Computed values

According to r²SCAN+rVV10, Sr2PbBiP [P21/m] has an average electron effective mass of 0.17 mₑ.
At the r2SCAN level, Zr2Pd2GaBi [I-42d] shows an average electron effective mass of 0.64 mₑ.
Measurements on CdIn2Se4 (phase not stated) find an electron mass of 0.15 m_e (approximate, thermoelectric power). At the r²SCAN+rVV10 level, CdIn2Se4 (cadmium indium selenide) [I-42m] shows an average electron effective mass of 0.15 mₑ.
According to r2SCAN, Sm3DyO6 [R-3] has an average electron effective mass of 0.47 mₑ.
According to r2SCAN, Y2O2Te (yttrium oxytelluride) [I4/mmm] has an average electron effective mass of 1.60 mₑ.
At the r2SCAN level, YBO3 [R-3c] shows an average electron effective mass of 1.20 mₑ.
According to r2SCAN, ZnBeSe2 [Cm] has an average electron effective mass of 0.27 mₑ.
At the r²SCAN+U level, BiNiO3 [P-1] shows an average electron effective mass of 1.70 mₑ.